Simulation summary

- monoclinic MnCo₂Pt₈ in No. 12: DFT-PBEsol shortest Mn–neighbor distance in the first coordination shell 2.698 Å, distance from Mn to its farthest first-shell neighbor 2.752 Å